DFT results

| formula | space group | case | method | remark | result |
|---|---|---|---|---|---|
| tetragonal Y2PdAu3Ga4 | P-4m2, No. 115 | V_Ga[0] (site 3 of 3), supercell size: 30 atoms | PBEsol | - | N(E) within ~0.4 eV of EF 0.471 states/eV per atom |
| tetragonal Mg3Zr | P4/mmm, No. 123 | Kr_i[0], supercell size: 48 atoms | SOGGA | - | N(E) within ~0.4 eV of EF 0.578 states/eV per atom |
| tetragonal Ti2NbZn3 | P4/mmm, No. 123 | Zr_Ti, 1 out of 8 | PBEsol | - | N(E) within ~0.4 eV of EF 0.835 states/eV per atom |
| tetragonal La8Rh5Co | I-4, No. 82 | Pd_Rh (site 1 of 2), 1 out of 10 | HSE12s | - | N(E) within ~0.4 eV of EF 0.475 states/eV per atom |
| trigonal LaAl2Si2 | P-3m1, No. 164 | Al_i[0], supercell size: 45 atoms | r²SCAN | - | N(E) within ~0.4 eV of EF 0.327 states/eV per atom |
| Ti2InN | P63/mmc | Ga substituting for In, 1 in 8 | r²SCAN-L | - | N(E) within ~0.4 eV of EF 0.525 states/eV per atom |
| rhombohedral Ti4MoC4N | R-3m, No. 166 | - | r²SCAN | - | N(E) within ~0.4 eV of EF 0.322 states/eV per atom |
| cubic Zr3Zn3N | Fd-3m, No. 227 | - | HSEsol | - | N(E) within ~0.4 eV of EF 0.514 states/eV per atom |
| NiAl3 | Pnma | Fe substituting for Al (3-fold site), 4.17% Fe | PBEsol | - | N(E) within ~0.4 eV of EF 0.368 states/eV per atom; near-EF spin polarization -9.81 %; net spin magnetic moment per cell 1.589 μ_B; maximum site-projected spin moment 1.696 μ_B |
| rhombohedral Ta3V3Rh2 | R32, No. 155 | Vac_Ta[0], supercell size: 32 atoms | N12 | - | N(E) within ~0.4 eV of EF 1.042 states/eV per atom |
| cubic Pd7Te | Fm-3m, No. 225 | Pt_Pd (next to 10 Pd and 2 Te), x_Pt = 3.57% | HSE06 | - | N(E) within ~0.4 eV of EF 0.891 states/eV per atom |
| tetragonal YPtAg2 | I4/mmm, No. 139 | Cu_Ag, 1 out of 18 | r²SCAN+SOC | - | N(E) within ~0.4 eV of EF 0.298 states/eV per atom |
| CaPtAl4 | P21/m | Zn substituting for Al (4-fold site), 1 in 16 | PBEsol | - | N(E) within ~0.4 eV of EF 0.330 states/eV per atom |
| tetragonal BaGa3Al4 | P4/mmm, No. 123 | Ge_Ga (8-fold site), 1 out of 24 | BEEF-vdW | - | N(E) within ~0.4 eV of EF 0.241 states/eV per atom |
| Mg5Ag4Cu | P4/mmm | - | r²SCAN+D4 | - | N(E) within ~0.4 eV of EF 0.263 states/eV per atom |
| hexagonal Zn7Al | P-6m2, No. 187 | Cd_Zn (site 3 of 3), 1 out of 21 | HISS | - | N(E) within ~0.4 eV of EF 0.169 states/eV per atom |
| C54 TiSi2 | Fddd | Pb substituting for Ti, 1 in 12 | PBEsol | - | N(E) within ~0.4 eV of EF 0.396 states/eV per atom |
| tetragonal Pt3Ag5 | P4/mmm, No. 123 | - | r²SCAN+SOC | - | N(E) within ~0.4 eV of EF 0.660 states/eV per atom |
| ScCoCuIn | F-43m | neutral Co-on-In antisite, 32-atom cell | r²SCAN | - | N(E) within ~0.4 eV of EF 0.435 states/eV per atom; near-EF spin polarization 1.29 %; net spin magnetic moment per cell 14.31 μ_B; maximum site-projected spin moment 2.026 μ_B |
| tetragonal WCoGe2Si2 | P4/mmm, No. 123 | W_Ge[0], supercell size: 24 atoms | HSE06 | - | N(E) within ~0.4 eV of EF 0.210 states/eV per atom |
| monoclinic Nb3WSeTe7 | Cm, No. 8 | - | rev-vdW-DF2 | - | N(E) within ~0.4 eV of EF 0.639 states/eV per atom |
| WP2 | C2/m | - | optB88-vdW | - | N(E) within ~0.4 eV of EF 0.333 states/eV per atom |
| rhombohedral platinum monoboride (PtB) | R-3m, No. 166 | Pd_Pt, 1 out of 14 | r²SCAN+rVV10 | - | N(E) within ~0.4 eV of EF 0.201 states/eV per atom |
| orthorhombic Au8AgIn2 | Immm, No. 71 | - | WC | - | N(E) within ~0.4 eV of EF 0.320 states/eV per atom |
| TiMo3Al12 | Cm | - | HISS+SOC | doubtful: the average over energy may be far from the value at the Fermi level itself, and can even change the other way | N(E) within ~0.4 eV of EF 0.285 states/eV per atom |
| ScIrAu2 | P4/mmm | Ti substituting for Sc, 1 in 8 | PBEsol | - | N(E) within ~0.4 eV of EF 0.286 states/eV per atom |
| L12 PdCu3 | - | vanadium-on-Pd substitution, 1 out of 8 | AM05 | - | N(E) within ~0.4 eV of EF 0.469 states/eV per atom; near-EF spin polarization 15.05 %; net spin magnetic moment per cell 2.699 μ_B; maximum site-projected spin moment 1.815 μ_B |
| cubic ordered FeGa0.5Al0.5 | Pm-3m, No. 221 | - | HSE06 | - | N(E) within ~0.4 eV of EF 0.270 states/eV per atom; near-EF spin polarization -38.35 %; maximum site-projected spin moment 2.715 μ_B |
| tetragonal WPd12Sn3 | P4/mmm, No. 123 | Pt_Pd (site 3 of 5), x_Pt = 4.17% | HSE06 | - | N(E) within ~0.4 eV of EF 0.396 states/eV per atom |
| cubic Pt7Cu | Fm-3m, No. 225 | Sn_Cu, x_Sn = 25% | r²SCAN | doubtful | N(E) within ~0.4 eV of EF 1.044 states/eV per atom |
| tetragonal HfPt2Si2 | I4/mmm, No. 139 | V_Si[0], supercell size: 25 atoms | MS1 | - | N(E) within ~0.4 eV of EF 0.492 states/eV per atom |
| orthorhombic CaNi2O5 | Cmcm, No. 63 | - | LDA | not the ground state | N(E) within ~0.4 eV of EF 0.700 states/eV per atom; near-EF spin polarization -19.93 %; maximum site-projected spin moment 0.505 μ_B |